Computed values

wurtzite AlN [P63mc], substitutional Ni on the Al site (Ni_{Al}), total spin moment of 2 μB in the -1 charge state and 1 μB in the -2 charge state | HSE06 (remark: such energies were too low in their lab check) | vertical emission energy if radiative (electron capture at charge -1): 0.20 eV | vertical photoionization energy (electron release from charge -2): 1.54 eV | vertical emission energy if radiative (hole capture at charge -2): 4.06 eV | vertical photoionization energy (hole release from charge -1): 5.39 eV